DFT results

Crystal  Case  Theory  Remark  Result
freestanding (10-10)-oriented film of wurtzite ZnO (P63mc, 6 cation layers thick)  bare 2×1 supercell of 34 Å² with 1 Be substituting for Zn, dopants at mid-film  one-shot HSE06 on r²SCAN+rVV10 orbitals and geometries  not checked against measurements; the k-mesh can miss a band edge  depth of the valence band maximum below the higher of the two surface vacuum levels 7.06 eV; E_vac − E_VBM at the surface with the lower E_vac 6.97 eV; electron affinity of the surface with the higher vacuum level 4.53 eV; electron affinity (E_vac − EC), lower-E_vac surface 4.44 eV; calculated electronic band gap (counting any surface states) 2.53 eV
theta-Al2O3 (-201) slab model (space group C2/m, 6 cation layers, no substrate)  indexed with a = 11.8 Å, b = 2.9 Å, c = 5.6 Å, (2×1) slab, each surface with 4 adsorbed H2O per 41 Å²  one-shot HSE06 on r²SCAN+rVV10 orbitals and geometries  not checked against measurements; some molecules are loosely bound and turn easily; sensitive to the arrangement of H; the k-mesh can miss a band edge  mean ionization potential (IP) of the top and bottom surfaces 7.83 eV; depth of the conduction band minimum below the vacuum level, averaged over both faces 1.32 eV; calculated electronic band gap (counting any surface states) 6.52 eV
a free-standing (111) film of 10 cation layers cut from polar orthorhombic (Pca21) Hf0.5Zr0.5O2  polar axis c, Hf and Zr in alternate planes, with 4 H2O taken up on each face and 1 × (H⁺ taken off on the positive face and H⁺ added on the negative face) per 45 Å² cell  one-shot HSE06 on r²SCAN+rVV10 orbitals and geometries  not checked against measurements; some molecules are loosely bound and turn easily; sensitive to the arrangement of H; the k-mesh can miss a band edge  surface ionization energy at the positive end of the polarization 6.50 eV; ionisation energy at the polarisation's negative face 5.65 eV; depth of the conduction band minimum below the vacuum level of the positive polar face 1.36 eV; χ (P⁻ surface) 0.51 eV; calculated electronic band gap (counting any surface states) 5.14 eV
vacuum-separated HfO2 (001) slab containing 6 cation planes and constructed from the antipolar orthorhombic structure (space group Pbca)  indexing cell: 10.0 × 5.2 × 5.0 Å, surfaces: bare, defects per 52 Å² cell: 2 Y_Hf and 1 V_O, dopant position: outermost cation layer  r²SCAN+rVV10  not checked against measurements; the k-mesh can miss a band edge  vacuum level on the side nearer the dopants minus the valence band edge energy 5.74 eV; ionization energy (IE) on the side opposite the dopants 7.08 eV; electron affinity of the surface near the dopants 1.82 eV; electron affinity of the far surface 3.17 eV; calculated electronic band gap (counting any surface states) 3.92 eV
vacuum-separated HfO2 (001) slab containing 6 cation planes and constructed from the antipolar orthorhombic structure (space group Pbca)  orientation indexed to a 10.0 × 5.2 × 5.0 Å cell, clean slab, 1 substitutional Si at Hf sites in each 52 Å² lateral cell, dopants in the middle of the slab  one-shot HSE06 on r²SCAN+rVV10 orbitals and geometries  not checked against measurements; the k-mesh can miss a band edge  depth of the valence band maximum below the higher of the two surface vacuum levels 7.93 eV; E_vac − E_VBM at the surface with the lower E_vac 7.84 eV; electron affinity of the surface with the higher vacuum level 2.69 eV; electron affinity (E_vac − EC), lower-E_vac surface 2.61 eV; calculated electronic band gap (counting any surface states) 5.24 eV
unsupported (011) nanosheet comprising 8 cationic layers of orthorhombic Pca21-ZrO2  polar axis: c, biaxial strain: -3%, adsorbates: none  one-shot HSE06 on r²SCAN+rVV10 orbitals and geometries  not checked against measurements; it may have no barrier to the lower form; only metastable; the k-mesh can miss a band edge  surface ionization energy at the positive end of the polarization 5.82 eV; ionisation energy at the polarisation's negative face 7.10 eV; depth of the conduction band minimum below the vacuum level of the positive polar face 2.77 eV; χ (P⁻ surface) 4.05 eV; calculated electronic band gap (counting any surface states) 3.05 eV
isolated GeO2(001) slab of 8 cation planes built from the α-PbO2-like Pbcn phase  Miller indices referred to a 4.3 × 5.3 × 4.8 Å cell, clean surface  one-shot HSE06 on r²SCAN+rVV10 orbitals and geometries  not checked against measurements; the k-mesh can miss a band edge  mean ionization potential (IP) of the top and bottom surfaces 9.95 eV; depth of the conduction band minimum below the vacuum level, averaged over both faces 5.73 eV
a free-standing (10-10) film of 6 cation layers cut from wurtzite (P63mc) AlN  3×2 cell, bare, doped with 1 Lu for Al per 92 Å² cell, dopants in the outermost cation layer  one-shot HSE06 on r²SCAN+rVV10 orbitals and geometries  not checked against measurements; the k-mesh can miss a band edge; 4f levels left out  vacuum level on the side nearer the dopants minus the valence band edge energy 5.56 eV; ionization energy (IE) on the side opposite the dopants 6.28 eV; electron affinity of the surface near the dopants 2.05 eV; electron affinity of the far surface 2.77 eV; calculated electronic band gap (counting any surface states) 3.51 eV